DFT results

Q: What does ωB97M-V//r2SCAN+rVV10 give for EtNH2 adsorbed on α-cristobalite SiO2(101) with 4.9 single silanols per nm² (0.61 intact molecules per nm²) (remark: the same calculation in r2SCAN+rVV10 missed its lab check)?
A: The adsorption energy (negative if bound) is -0.83 eV.